DD-PBE0 on HSE06 geometries gives the Pt_Si defect in 4H-silicon carbide (space group P6₃mc, #186) (4H polytype, charge +1, spin 1/2, on the hexagonal site of Si, about Cs symmetry, nucleus: C with 4 Si at 1.87 to 1.89 Å, 4.77 Å from the atom with the most spin, mean of 2 alike) an A_iso(¹³C) of 12.7 MHz, a dipolar part of the ¹³C hyperfine interaction, (A∥ − A_iso)/2 of 1.94 MHz and a N↑ − N↓ in the atom's Voronoi cell of 0.019 electrons.
PBEsol on HSE06 geometries gives Be_C–Mg_C in carbon (space group Fd3̄m, #227) (charge +1, spin 1/2, about Cs symmetry, nucleus: C with 4 C at 1.54 to 1.55 Å, 2.39 Å from the atom with the most spin, mean of 2 alike) an A_iso(¹³C) of 15.3 MHz, a dipolar part of the ¹³C hyperfine interaction, (A∥ − A_iso)/2 of 3.66 MHz and a N↑ − N↓ in the atom's Voronoi cell of 0.026 electrons.